| compound | space group | system | method | remark | result | expt. |
|---|---|---|---|---|---|---|
| Pb2TiTaO6 | P4/mmm | -1% uniaxial strain along [100] | LDA | - | electronic density of states near the Fermi level (within about 0.2 eV) 0.292 states/eV per atom | - |
| Ag | - | - | PBE | - | electronic density of states near the Fermi level (within about 0.2 eV) 0.270 states/eV per atom; average band velocity magnitude at E<sub>F</sub> 14.20 10⁵ m/s; VRH shear modulus G 25.71 GPa; Young's modulus (Voigt–Reuss–Hill average) 70.21 GPa; elastic stiffness constant C<sub>11</sub> 101.0 GPa; elastic stiffness constant C<sub>12</sub> 79.91 GPa | shear modulus 28 GPa (approximate), Young's modulus 82.7 GPa (fcc), C11 124 GPa (fcc, 298 K), C12 92 GPa (fcc) |
| ZrTi<sub>3</sub>Si<sub>4</sub> | Pmm2 | - | PBE | - | electronic density of states near the Fermi level (within about 0.2 eV) 0.453 states/eV per atom | - |
| KAlRu<sub>2</sub>O<sub>6</sub> | Imm2 | (001) in-plane biaxial strain of +1%, no out-of-plane cell relaxation | LDA | doubtful: the average over energy may be far from the value at the Fermi level itself, and can even change the other way | electronic density of states near the Fermi level (within about 0.2 eV) 0.666 states/eV per atom | - |
| AgCuPdSn | Pm | +2.4% biaxial strain in the (100) plane, other dimensions held | r2SCAN | - | electronic density of states near the Fermi level (within about 0.2 eV) 0.361 states/eV per atom; E(ε) − E(0) 14.05 meV per atom; average in-plane stress (tensile positive) 5.510 GPa | - |
| Mo<sub>2</sub>CoNi | Pmmm | using the Fe<sub>2</sub>CoNi cell parameters | PBEsol | - | electronic density of states near the Fermi level (within about 0.2 eV) 0.616 states/eV per atom | - |
| CoNiGeSi | Pm | - | PBEsol | - | electronic density of states near the Fermi level (within about 0.2 eV) 0.369 states/eV per atom | - |
| Ga3AlN2AsP | Cm | +1.5% biaxial strain in the (010) plane | LDA | - | electronic density of states near the Fermi level (within about 0.2 eV) 0.107 states/eV per atom; E(ε) − E(0) 4.241 meV per atom; average in-plane stress (tensile positive) 2.973 GPa | - |
| Au | Im-3m | - | BLYP | doubtful | electronic density of states near the Fermi level (within about 0.2 eV) 0.283 states/eV per atom | - |
| AuBiAsBr | R3m | [1-100] axis strained uniaxially by +1.6% | LDA | - | electronic density of states near the Fermi level (within about 0.2 eV) 0.117 states/eV per atom | - |
| B1 AlSb | - | at 0.5 GPa | PBE | - | electronic density of states near the Fermi level (within about 0.2 eV) 0.577 states/eV per atom; average band velocity magnitude at E<sub>F</sub> 8.758 10⁵ m/s; enthalpy relative to the wurtzite phase 192.3 meV per atom | - |
| Ni<sub>3</sub>Cu<sub>3</sub>Sn<sub>2</sub> | Pm | [100] axis strained uniaxially by +2% | PBEsol | - | electronic density of states near the Fermi level (within about 0.2 eV) 0.507 states/eV per atom; E(ε) − E(0) 1.769 meV per atom; uniaxial stress (tension positive) 2.140 GPa | - |
| TiSSe | - | sheet, -2.4% uniaxial strain in its plane, at right angles to a shortest lattice vector | GFN1-xTB (tight binding) | - | electronic density of states near the Fermi level (within about 0.2 eV) 0.301 states/eV per atom; E(ε) − E(0) 2.579 meV per atom; uniaxial membrane stress (negative in compression) -0.938 N/m | - |
| Hf<sub>3</sub>TaS<sub>6</sub>Se<sub>2</sub> | - | atomically thin sheet | PBEsol | - | electronic density of states near the Fermi level (within about 0.2 eV) 0.287 states/eV per atom | - |
| Zr<sub>2</sub>NbN<sub>3</sub> | P-3m1 | ε<sub>biax</sub> = +2.4% in the (11-20) plane | PBE | - | electronic density of states near the Fermi level (within about 0.2 eV) 0.394 states/eV per atom; E(ε) − E(0) 19.62 meV per atom; average in-plane stress (tensile positive) 11.14 GPa | - |
| W<sub>2</sub>IrPt | Pmm2 | ε<sub>biax</sub> = -0.75% in the (100) plane | PBEsol | - | electronic density of states near the Fermi level (within about 0.2 eV) 0.475 states/eV per atom; average band velocity magnitude at E<sub>F</sub> 5.283 10⁵ m/s; E(ε) − E(0) 3.833 meV per atom; average in-plane stress (tensile positive) -5.497 GPa | - |